* ilmenite-type CaSnO3(01-12) with a ZnO(10-10) overlayer: r2SCAN+rVV10 ideal work of separation (W_sep) 1.33 J/m^2, shortest film–substrate distance 2.02 angstrom, interface dipole (ID) 1.35 eV
* Fm-3m CaSe(100) on R3m GeTe(11-20): r2SCAN+rVV10 ideal work of separation (W_sep) 0.360 J/m^2, shortest film–substrate distance 2.99 angstrom, interface dipole (ID) -0.572 eV
* Ni(001)/rutile-structured GeO2(110) stack: r2SCAN+rVV10 interfacial separation 1.66 angstrom
* indium tellurate (space group P321, #150): HSE06 calculated minimum direct band gap 3.09 eV, calculated band gap in the presence of spin-orbit coupling 3.09 eV